[HSE06 hybrid DFT] MgNi6Si6 [P6/mmm], r2SCAN structure: areal ballistic conductance for transport normal to the (0001) plane = 0.700 ×10¹⁵ S/m², areal ballistic conductance for transport normal to the (10-10) plane = 0.356 ×10¹⁵ S/m², areal ballistic conductance for transport normal to the (11-20) plane = 0.361 ×10¹⁵ S/m², areal ballistic conductance for transport normal to the (10-11) plane = 0.489 ×10¹⁵ S/m²
[DFT (PBEsol)] CaPdIn [Pnma], r²SCAN geometry, b < a < c setting: areal ballistic conductance for transport normal to the (001) plane = 0.352 ×10¹⁵ S/m², areal ballistic conductance for transport normal to the (100) plane = 0.398 ×10¹⁵ S/m², areal ballistic conductance for transport normal to the (010) plane = 0.547 ×10¹⁵ S/m², areal ballistic conductance for transport normal to the (110) plane = 0.542 ×10¹⁵ S/m², areal ballistic conductance for transport normal to the (101) plane = 0.388 ×10¹⁵ S/m², areal ballistic conductance for transport normal to the (011) plane = 0.523 ×10¹⁵ S/m²
[HSE06 hybrid DFT] Ni3P [I-4], r2SCAN structure: areal ballistic conductance for transport normal to the (001) plane = 0.585 ×10¹⁵ S/m², areal ballistic conductance for transport normal to the (100) plane = 0.361 ×10¹⁵ S/m², areal ballistic conductance for transport normal to the (110) plane = 0.370 ×10¹⁵ S/m², areal ballistic conductance for transport normal to the (101) plane = 0.558 ×10¹⁵ S/m², areal ballistic conductance for transport normal to the (111) plane = 0.538 ×10¹⁵ S/m²
[r2SCAN meta-GGA] IrGa2 [Cmcm], r2SCAN-relaxed structure, a < c < b: areal ballistic conductance for transport normal to the (001) plane = 0.196 ×10¹⁵ S/m², areal ballistic conductance for transport normal to the (100) plane = 0.583 ×10¹⁵ S/m², areal ballistic conductance for transport normal to the (010) plane = 0.184 ×10¹⁵ S/m², areal ballistic conductance for transport normal to the (110) plane = 0.561 ×10¹⁵ S/m², areal ballistic conductance for transport normal to the (101) plane = 0.553 ×10¹⁵ S/m², areal ballistic conductance for transport normal to the (011) plane = 0.185 ×10¹⁵ S/m²
[LAK] CrB-type ZrPt, r2SCAN-relaxed structure, a < c < b (remark: the lattice has imaginary phonons at 295 K in one or more functionals): areal ballistic conductance for transport normal to the (111) plane = 0.463 ×10¹⁵ S/m²
[HSE06 hybrid DFT] Heusler ScCu2In [Fm-3m], r2SCAN structure: areal ballistic conductance for transport normal to the (001) plane = 0.482 ×10¹⁵ S/m², areal ballistic conductance for transport normal to the (110) plane = 0.495 ×10¹⁵ S/m², areal ballistic conductance for transport normal to the (111) plane = 0.528 ×10¹⁵ S/m²
[LAK] YRhB4 [Pbam], structure optimized with r2SCAN, axes chosen so that b > a > c: areal ballistic conductance for transport normal to the (001) plane = 0.229 ×10¹⁵ S/m², areal ballistic conductance for transport normal to the (100) plane = 0.304 ×10¹⁵ S/m², areal ballistic conductance for transport normal to the (010) plane = 0.325 ×10¹⁵ S/m², areal ballistic conductance for transport normal to the (110) plane = 0.316 ×10¹⁵ S/m², areal ballistic conductance for transport normal to the (101) plane = 0.253 ×10¹⁵ S/m², areal ballistic conductance for transport normal to the (011) plane = 0.242 ×10¹⁵ S/m²
[r²SCAN + SOC] BaCd2 [Imma], r2SCAN structure, axes a < b < c: areal ballistic conductance for transport normal to the (111) plane = 0.248 ×10¹⁵ S/m²
[DFT (PBEsol)] face-centered tetragonal In, r2SCAN-optimized geometry: areal ballistic conductance for transport normal to the (001) plane = 1.05 ×10¹⁵ S/m², areal ballistic conductance for transport normal to the (100) plane = 0.971 ×10¹⁵ S/m², areal ballistic conductance for transport normal to the (110) plane = 1.04 ×10¹⁵ S/m², areal ballistic conductance for transport normal to the (101) plane = 1.01 ×10¹⁵ S/m², areal ballistic conductance for transport normal to the (111) plane = 1.02 ×10¹⁵ S/m²
[r2SCAN meta-GGA] ScPtZn [Cmcm], r2SCAN structure, axes a < c < b: areal ballistic conductance for transport normal to the (001) plane = 0.556 ×10¹⁵ S/m², areal ballistic conductance for transport normal to the (100) plane = 0.667 ×10¹⁵ S/m², areal ballistic conductance for transport normal to the (010) plane = 0.441 ×10¹⁵ S/m², areal ballistic conductance for transport normal to the (110) plane = 0.645 ×10¹⁵ S/m², areal ballistic conductance for transport normal to the (101) plane = 0.620 ×10¹⁵ S/m², areal ballistic conductance for transport normal to the (011) plane = 0.514 ×10¹⁵ S/m²
[HSE06 hybrid DFT] LaCuPb [P63/mmc], r2SCAN-optimized geometry: areal ballistic conductance for transport normal to the (0001) plane = 0.0905 ×10¹⁵ S/m², areal ballistic conductance for transport normal to the (10-10) plane = 0.139 ×10¹⁵ S/m², areal ballistic conductance for transport normal to the (11-20) plane = 0.144 ×10¹⁵ S/m², areal ballistic conductance for transport normal to the (10-11) plane = 0.137 ×10¹⁵ S/m²
[DFT (PBEsol)] TaNiP [Pnma], r²SCAN geometry, b < a < c setting: areal ballistic conductance for transport normal to the (001) plane = 0.191 ×10¹⁵ S/m², areal ballistic conductance for transport normal to the (100) plane = 0.180 ×10¹⁵ S/m², areal ballistic conductance for transport normal to the (010) plane = 0.178 ×10¹⁵ S/m², areal ballistic conductance for transport normal to the (110) plane = 0.182 ×10¹⁵ S/m², areal ballistic conductance for transport normal to the (101) plane = 0.192 ×10¹⁵ S/m², areal ballistic conductance for transport normal to the (011) plane = 0.181 ×10¹⁵ S/m²
[LAK] CaAu2 [Imma], r²SCAN geometry, a < b < c setting: areal ballistic conductance for transport normal to the (001) plane = 0.477 ×10¹⁵ S/m², areal ballistic conductance for transport normal to the (100) plane = 0.508 ×10¹⁵ S/m², areal ballistic conductance for transport normal to the (010) plane = 0.354 ×10¹⁵ S/m², areal ballistic conductance for transport normal to the (110) plane = 0.497 ×10¹⁵ S/m², areal ballistic conductance for transport normal to the (101) plane = 0.505 ×10¹⁵ S/m², areal ballistic conductance for transport normal to the (011) plane = 0.421 ×10¹⁵ S/m²
[r2SCAN meta-GGA] Al3Ir [P63/mmc] (remark: not checked against measurements; the lattice has imaginary phonons at 295 K in one or more functionals): areal ballistic conductance for transport normal to the (0001) plane = 0.338 ×10¹⁵ S/m², areal ballistic conductance for transport normal to the (10-10) plane = 0.235 ×10¹⁵ S/m², areal ballistic conductance for transport normal to the (11-20) plane = 0.237 ×10¹⁵ S/m², areal ballistic conductance for transport normal to the (10-11) plane = 0.257 ×10¹⁵ S/m², ballistic conductance per area, mean over all planes = 0.271 ×10¹⁵ S/m²
[r2SCAN meta-GGA] Ru2P [Pnma], r²SCAN geometry, b < a < c setting: areal ballistic conductance for transport normal to the (001) plane = 0.348 ×10¹⁵ S/m², areal ballistic conductance for transport normal to the (100) plane = 0.394 ×10¹⁵ S/m², areal ballistic conductance for transport normal to the (010) plane = 0.348 ×10¹⁵ S/m², areal ballistic conductance for transport normal to the (110) plane = 0.359 ×10¹⁵ S/m², areal ballistic conductance for transport normal to the (101) plane = 0.369 ×10¹⁵ S/m², areal ballistic conductance for transport normal to the (011) plane = 0.337 ×10¹⁵ S/m²
[HSE06 hybrid DFT] HfAuGa [P-6m2], r2SCAN-optimized geometry: areal ballistic conductance for transport normal to the (0001) plane = 0.168 ×10¹⁵ S/m², areal ballistic conductance for transport normal to the (10-10) plane = 0.172 ×10¹⁵ S/m², areal ballistic conductance for transport normal to the (11-20) plane = 0.175 ×10¹⁵ S/m², areal ballistic conductance for transport normal to the (10-11) plane = 0.177 ×10¹⁵ S/m²